crystal; case; method; remark; Ta 4f7/2 core-level binding energy relative to EF (calibrated against one experimental peak) [eV]; Ta 4f7/2 chemical shift referenced to the substrate's own Ta 4f7/2 line [eV]
pristine Ta(110); "surface Ta atom (bonded to H and 10 Ta, and to Si of the adsorbate; 0.1 Å above the adsorbate-free surface's top heavy atom; Ta-Ta 2.75 to 3.60 Å, Ta-adsorbate Si 2.50 Å) beside reacted SiH3(NiPr2) (split into C6H14NSi (on Ta) and 3 × H (on Ta)), surface concentration Γ = 0.81 nm⁻²"; PBEsol ΔSCF on r²SCAN+rVV10 geometries; "its lab check passed, but had no case like this; other products may be lower"; 21.81; 0.25